We ran r2SCAN+rVV10 on monoclinic F$_{4}$H$_{7}$Mg$_{6}$NO$_{10}$ (No. 4) and found that its E$_{f}$ is -2.16 eV per atom. We ran Boltzmann equation in r2SCAN on Zn3BeSe4 (R3m) (temperature: 300) and found that its avg. lattice thermal conductivity (LTC) at 300 K with the r2SCAN meta-GGA is 15.3 W/(m K), its κ$_{lat}$ along the lowest-conductivity axis (T = 300 K, BTE, r²SCAN) is 13.80 W/(m K), its κ$_{ph}$ anisotropy ratio (max/min, 300 K, r2SCAN-BTE) is 1.16, its mean phonon Γ/ω at 300 K (r2SCAN BTE) is 1.17 % and its relative coherence contribution to the lattice thermal conductivity at 300 K (BTE, r2SCAN) is 1.25 %. We ran PBEsol on the (001) tetragonal OTaV$_{7}$ surface (No. 119) and found that its specific surface energy is 2.89 J/m2. We ran r2SCAN on tetragonal Si$_{5}$TaW$_{2}$ (No. 123) and found that its calculated E$_{g}$ is 0.00 eV.